Ta at the Σ9 (221)[1-10] symmetric tilt grain boundary in bcc Mo, 1.12 solute atoms per nm² / r2SCAN (remark: this method missed its lab check) / ΔE_seg of the lowest-energy segregation site vs. the most stable bulk Mo site (negative = favourable) -0.37 eV